Calculated properties

amorphous multicomponent oxide with In, Ga and Zn cations in a mole ratio of 3:1:2, O atom (neighbours In at 2.13 Å (which has 5 O), In at 2.17 Å (5 O), Zn at 2.20 Å (5 O), In at 2.22 Å (5 O)), defect-free quenched configuration #7, spectral broadening 1 eV, measured ZnO peak used as the energy calibration standard; r2SCAN with half a core hole (remark: such values missed their lab check; a learned potential made the glass); oxygen K-edge photoabsorption onset (defined by σ reaching 0.25 Mb): 530.52 eV; absorption-weighted mean photon energy ⟨E⟩ at the O K edge from 528 to 548 eV: 538.36 eV; position of the 1st of 3 absorption peaks at the O K edge: 532.3 eV; photon energy of O K-edge absorption peak 2 of 3: 537.3 eV; oxygen K-edge NEXAFS peak position (3rd peak out of 3): 540.3 eV
8-formula-unit perovskite SrZrO3 cell containing 1 Ga and 1 Ta in place of Zr atoms, lowest-energy configuration found, relaxed to zero stress, space group P-1; PBEsol (remark: not checked against measurements); min. optical phonon freq. at Γ (40 atoms/cell, no NAC): 67 1/cm; highest optical phonon frequency at q = 0 (40-atom cell, no non-analytical correction): 812 1/cm
the aqueous equilibrium [Ga(H2O)6]³⁺ + C5H8NO2⁻ ⇌ [Ga(C5H8NO2)(H2O)4]²⁺ + 2 H2O, ligand, in any protonation state: L-prolinate; r2SCAN-D4/SMD//B3LYP-D4 with no outer waters (remark: the same calculation in ωB97M-V/SMD missed its lab check; the method's mean absolute error on like measurements is 10.1 log units); log10 of the association constant at 25 °C: 21.5
Zn2SnO4 (P4122) with Ta at 1.5×10²¹ cm⁻³ on 12.5% of Sn sites, periodic charge-neutral doping, pristine r2SCAN lattice constants, SOC not included; LAK on r2SCAN geometries (remark: the same calculation in HSE06 missed its lab check); computed carrier-induced bandgap shift at matched electron density (undoped host, uniform neutralising background): -0.008 eV; increase in the optical gap ΔEg,opt (undoped host, equal electron density in jellium): 1.353 eV; electron optical effective mass (undoped host, same electron concentration, jellium background): 0.465 mₑ; intraband plasma frequency of the pure host at equal electron doping with a homogeneous neutralizing background: 2.14 eV
RuAl [Pm-3m, #221], defect pair of interstitial oxygen and off-center fluorine substituting for ruthenium, CsCl type structure, 108-site supercell, 5.41 Å apart, sharing no host neighbours, F beside 2 Al, O beside 2 Al and 1 Ru; PBEsol on rescaled r2SCAN geometries (remark: not checked against measurements; may include binding to the vacancy beside F); Eb (positive if bound): 0.005 eV
zinc-blende SiGe [F-43m, #216], substitutional Ga impurity at the Si site next to a Ge vacancy, alloy with ordered site occupancy, spin-only moment 1 μ_B at charge state 0, 2 μ_B at charge state -1; HSE06 (remark: the same atoms are lower as another defect; the spin is unsure); (1−/0) defect level above the top of the valence band: 0.43 eV; (1−/0) defect level below the bottom of the conduction band: 0.67 eV
reaction N2H4* + Cl* → NH2NH* + HCl* on Rh(211) precovered with 5.6 Cl per nm², 1.07 nm² of surface per periodic cell; harmonic transition-state theory on rev-vdW-DF2 (remark: this method missed its lab check on clean surfaces' barriers); log10 of the forward rate constant in s⁻¹ at 200 °C, per site at unit coverages: -1.7; log10 of the forward rate constant in s⁻¹ at 300 °C, per site at unit coverages: 1.0; log10 of the forward rate constant in s⁻¹ at 400 °C, per site at unit coverages: 2.9; log₁₀(k_−1/s⁻¹), reverse step, per site with θ = 1 for each reacting adsorbate, T = 300 °C: 6.1
oxygen in-diffusion at Ti(0001), 1.9 × 10¹⁴ O atoms/cm², migration from the most favorable site no deeper than 2.15 Å to the most favorable one 2.15–4.3 Å deep; RPBE on rescaled rev-vdW-DF2 geometries (remark: the same calculation in rev-vdW-DF2 missed its lab check; magnetic, but relaxed without spin; a lower route may have been missed); overall barrier height excluding zero-point energy: 1.46 eV
amorphous gallium zinc oxide with an atomic Ga:Zn ratio of 2:1, O atom (neighbours Ga at 1.85 Å (which has 4 O), Ga at 1.87 Å (4 O), Ga at 1.97 Å (5 O)) (the higher in binding energy of 2 such), defect-free quenched configuration #3, spectral broadening 1 eV, measured ZnO peak used as the energy calibration standard; r2SCAN with half a core hole (remark: not checked against measurements; a learned potential made the glass); maximum cross-section σ_max of the 1st of 3 O K-edge absorption peaks: 1.28 Mb; O K-edge XANES peak height (absolute cross section, 2nd of 3 peaks): 1.47 Mb; σ_abs at the 3rd of 3 O K-edge peaks: 0.41 Mb
m-ZrO2, interstitial N atom, N↑ − N↓ equivalent to 1 μB at q = +4 and 0 μB at q = +3, higher-lying local minimum at q = +4; HSE06 (remark: one charge is never the lowest (negative U); the host also self-traps holes; from an extrapolated curve; such barriers missed their lab check, and real ones can be far lower); Eb,p (classical, CC diagram, q = +3 before capture): 0.27 eV; activation barrier for capture of a hole at charge +3, Marcus model: 0.28 eV
calcium at the coincidence-lattice interface of copper (111) with the (0001) face of β-phase Si3N4, 1 solute per 0.50 nm², 9:1 surface unit cell match, twist angle 0°, Si3N4 strain -0.3% and -0.3%; PBEsol (remark: the same calculation in r2SCAN missed its lab check; an idealized interface, with no sites tried inside the Si3N4; the conductor would break within itself first; the fracture surfaces are metastable; includes a transfer of charge that parted faces wouldn't have); free-surface minus interface segregation energy per solute atom (Rice-Wang, negative = embrittling), with the solute on the Si3N4 fracture surface: -2.19 eV
amorphous indium gallium oxide with an atomic In:Ga ratio of 2:1, O atom (of a hydroxyl; neighbours Ga at 1.89 Å (which has 4 O), In at 2.33 Å (6 O), In at 2.35 Å (6 O); H at 1.003 Å; 1.0 Å from the defect) at interstitial H (charge +1; as a hydroxyl; nearest metals Ga at 2.3 Å, In at 2.4 Å, Ga at 2.6 Å, In at 3.0 Å and In at 3.4 Å); LAK with a full core hole on r2SCAN geometries (remark: such values missed their lab check; a learned potential made the glass); defect-induced shift of the same atom's O K-edge onset: 1.82 eV; shift in the center of gravity of the O K-edge absorption relative to the same atom without the defect: 0.93 eV
NbN [P-6m2, #187], substitutional Zr impurity at the Nb site; optB86b-vdW on r2SCAN geometries (remark: not checked against measurements); defect formation energy of dissolved Zr, chemical potentials fixed by bulk Zr and bulk Nb: -0.35 eV
dissociation step [Bi(C6H4O2)(H2O)3]⁺ = [Bi(C6H4O2)(OH)(H2O)2] + H⁺ (aqueous), ligand, in any protonation state: catecholate; PBE0-D3(BJ)/SMD//B3LYP-D4 with no outer waters and a literature proton hydration energy (remark: the same calculation in ωB97M-V/SMD missed its lab check; the method's mean absolute error on like measurements is 4.1 log units); pK_a at 25 °C: 3.8
Mg/Ta co-substituted wurtzite AlN with cation-site fractions of 25% Mg and 12.5% Ta, Al30Mg12Ta6N48 SQS (one configuration), (0001) film strained biaxially by -3%, homogeneous +P to -P or reverse switching through the layered hexagonal structure; LDA (remark: the same calculation in r2SCAN+rVV10 missed its lab check; real films switch at far lower fields); ideal coercive field from the steepest point of the switching energy profile, forward: 35.9 MV/cm; homogeneous-switching coercive field from the path's steepest slope, backward: 34.2 MV/cm
amorphous gallium zinc oxide with an atomic Ga:Zn ratio of 1:1, O atom (bonded to 2 Ga and 2 Zn at 1.88 to 2.12 Å), non-defective cell, melt-quench realization 4; r2SCAN (remark: such values missed their lab check; a learned potential made the glass); ¹⁷O C_Q: 3.59 MHz; quadrupolar asymmetry parameter ηQ: 0.48
OsAl [Pm-3m, #221]; r2SCAN (remark: not checked against measurements); bulk ballistic G/A along [110] (T = 300 K): 1.36 ×10¹⁵ S/m²
reaction CoCp2* → Co(cyclo[CCHCHCHCH])(Cp)* + H* on Co/Si-terminated CoSi(100) precovered with 1.9 (Cp) per nm², 1.56 nm² of surface per periodic cell; harmonic transition-state theory on RPBE//rev-vdW-DF2 (remark: may be too fast, as any rise to the separated fragments isn't counted); log₁₀ of the forward rate constant kf (s⁻¹) at 200 °C: 8.1; log₁₀ of the forward rate constant kf (s⁻¹) at 300 °C: 8.8; log₁₀ of the forward rate constant kf (s⁻¹) at 400 °C: 9.3
hydroxylated m-HfO2 (-111) with 2.3/nm² terminal OH and 2.3/nm² bridging OH, subsequently modified by adding HCl (0.8/nm²), recoil ejection of HfCl from the surface, 14.87 eV center-of-mass recoil of HfCl along the outward normal, with its Hf atom 2.41 Å below the highest atom and 6 Hf-O bonds to the substrate, cell area 1.31 nm², T = 0 K, one trajectory; r2SCAN molecular dynamics (remark: may be off, as the trajectory didn't conserve energy well); emission angle θ with respect to the surface normal as the HfClO(OH) comes clear: 33 °; E∥ of HfClO(OH) as it clears the surface: 0.22 eV; KE_rot + KE_vib of HfClO(OH) as it clears the surface: 0.43 eV; total kinetic energy of the slab atoms at the moment the HfClO(OH) comes clear: 2.53 eV; largest substrate-atom displacement u_max at the instant the emitted HfClO(OH) gets clear: 2.63 Å
amorphous form of Ga2O3, Ga atom (bonded to 5 O; 2.00 Å from the defect) at an O vacancy (charge +2; the missing O was bonded to 3 Ga; nearest metals Ga at 1.7 Å, Ga at 2.0 Å, Ga at 2.8 Å, Ga at 3.3 Å and Ga at 3.3 Å); LAK on r2SCAN geometries (remark: such values missed their lab check; a learned potential made the glass; includes a lasting rearrangement of the glass); ⁷¹Ga C_Q: 25.6 MHz
LiF [Fm-3m, #225], under [110] uniaxial tensile stress; r2SCAN (remark: past the first instability in r2SCAN); ε_trans (⊥ load, ⊥ [001]) at ε_axial = +30%: 2.5 %; ε_trans (⊥ load, ⊥ [001]) at ε_axial = +32.5%: 2.9 %; ε_trans (⊥ load, ⊥ [001]) at ε_axial = +35%: 3.4 %
Ta on Hf's site beside a vacancy of S in free-standing monolayer 1T-HfS2; HSE06 (remark: such sites, shapes and spins missed their lab check); net magnetic moment from spin at q = 0: 3 Bohr magnetons; d_min(Ta–S) in charge state 0: 2.36 Å; Bader charge on Ta (q = 0): 1.74 e; d_min(Ta–S) in charge state -1: 2.36 Å; Bader charge on Ta (q = -1): 1.64 e; net magnetic moment from spin at q = -2: 3 Bohr magnetons
amorphous indium zinc oxide with an atomic In:Zn ratio of 5:1, O atom (neighbours In at 2.04 Å (which has 5 O), In at 2.08 Å (5 O), In at 2.20 Å (6 O)), defect-free quenched configuration #5, spectral broadening 1 eV, measured ZnO peak used as the energy calibration standard; LAK with a full core hole on r2SCAN geometries (remark: not checked against measurements; a learned potential made the glass); maximum cross-section σ_max of the 1st of 5 O K-edge absorption peaks: 0.78 Mb; O K-edge XANES peak height (absolute cross section, 2nd of 5 peaks): 0.70 Mb; σ_abs at the 3rd of 5 O K-edge peaks: 0.66 Mb; photoabsorption cross-section σ at O K-edge peak 4 of 5: 0.46 Mb; photoabsorption cross-section σ at O K-edge peak 5 of 5: 0.37 Mb
MFM capacitor at V = 0 (film: Pca21 Hf0.5Zr0.5O2 (001), both electrodes: IrO2 (100) with O termination), 8 cation planes thick, ordered alloy, rutile IrO2 strained to fit the film, abrupt single-domain model, polarization counted from cubic fluorite, with 1 O added for each outermost cation at its top interface, polarized away from the top interface, at the interface that the polarization points toward; r2SCAN+rVV10 (remark: not checked against measurements; the film became distorted at an interface; the film reconstructed here); number of contacts from film O to electrode Ir, normalized by interface area: 7.6 per nm²; min. contact length (film O to electrode Ir): 1.90 Å; average O(film)–Ir(electrode) contact distance: 2.01 Å; number of contacts from film Hf to electrode O, normalized by interface area: 5.0 per nm²; min. contact length (film Hf to electrode O): 2.04 Å; average Hf(film)–O(electrode) contact distance: 2.13 Å
adsorbate-free Cu (111) facet, surface Cu atom (bonded to 9 Cu, and to Ta of the adsorbate; 0.1 Å above the adsorbate-free surface's top heavy atom) beside the adsorbed product of the step Ta(NMe2)5 → Ta(NMe2)4* + NMe2*, adsorbed at a surface density of 1.14 × 10¹⁴ per cm²; r2SCAN ΔSCF on r2SCAN+rVV10 geometries (remark: its lab check passed, but had no case like this; the product may have lower forms); Cu 2p3/2 binding energy (referenced to the Fermi level, calibrated to one measured line): 932.55 eV; copper 2p3/2 core-electron binding energy shift (ΔCEBE) from the same level in the substrate: -0.25 eV; initial-state part of BE(Cu 2p3/2) − BE(substrate Cu 2p3/2): -0.23 eV; final-state contribution to the Cu 2p3/2 core-level shift relative to the substrate peak: -0.02 eV
MoO2F2 on Zn-precovered Mo(110) (14.3 Zn/nm²), 1.12 nm² of surface per periodic cell; RPBE//rev-vdW-DF2 (remark: the same calculation in rev-vdW-DF2 missed its lab check on clean surfaces; it may split as it lands); ΔΔE_ads vs. clean surface (positive = weaker binding): 2.55 eV
(100) ScF3 at the fivefold site, ligand transfer F* + SiHCl(CH3)2 → Cl* + SiHF(CH3)2, which hands Cl to a top Sc atom (originally bonded to 5 F), simulation cell with a 1.62 nm² cross-section parallel to the surface; RPBE//r2SCAN+rVV10 (remark: not checked against measurements); energy of the most stable bound state found, relative to the separated reactants: -0.49 eV; E(separated products) − E(most strongly bound state found): 0.48 eV
Nb2N [P-31m], In migration by the vacancy mechanism, on Nb's site, paired with a vacancy of Nb; r2SCAN (remark: not checked against measurements); binding energy of the solute–vacancy pair (positive values mean binding): 0.35 eV
GaN, substitutional Al impurity at the Ga site next to a substitutional Ca impurity at the Ga site, charge 0, spin 1/2, about C1 symmetry, nucleus: Ga with 4 N at 1.92 to 1.98 Å, 1.98 Å from the atom with the most spin; PBEsol on HSE06 geometries; ⁶⁹Ga nuclear quadrupole coupling eQV_zz/h: 16.5 MHz; local spin population from Voronoi analysis: 0.000 electrons
fluorite CaF2, substitutional Y impurity at the Ca site, N↑ − N↓ equivalent to 1 μB at q = 0 and 0 μB at q = -1, higher-lying local minimum at q = 0; DD-r2SCAN (remark: one charge is never the lowest (negative U)); ΔQ (0/-1): 2.73 amu^½ Å; largest atomic displacement between the 0 and -1 charge states: 0.37 Å
amorphous multicomponent oxide with In, Ga and Zn cations in a mole ratio of 2:3:1, In atom (neighbours O at 2.10, 2.13, 2.16, 2.21, 2.23 and 2.36 Å; nearest metal Ga at 3.03 Å; 4.51 Å from the defect) at an O vacancy with one H 3.0 Å away (charge 0; as H on metal; the missing O was bonded to 2 Ga and 1 Zn; the metals nearest to the vacant site are Zn at 2.1 Å, In at 2.1 Å, In at 2.5 Å, Ga at 3.2 Å and Ga at 3.6 Å); HSE06 on r2SCAN geometries (remark: not checked against measurements; a learned potential made the glass; this method's Ga and In couplings were 30 to 70% too small in two measured radicals; the isotropic part lacks core polarization; this form is never the stable one in HSE06); isotropic hyperfine constant A_iso of ¹¹⁵In: 81.8 MHz; ¹¹⁵In hyperfine interaction along the principal axis of weakest coupling: 80.2 MHz; ¹¹⁵In hyperfine coupling tensor principal component (intermediate in magnitude): 80.8 MHz; strongest principal hyperfine coupling to the indium-115 nucleus: 84.3 MHz
gaseous ScH(NMe2)2, name: bis(dimethylamido)hydridoscandium; CCSD(T)//ωB97X-D3(BJ) (remark: not checked against measurements); vertical ionisation energy (VIE): 8.08 eV; adiabatic ionization potential: 7.57 eV; adiabatic EA: 0.36 eV; anion vertical electron detachment energy (VEDE): 0.59 eV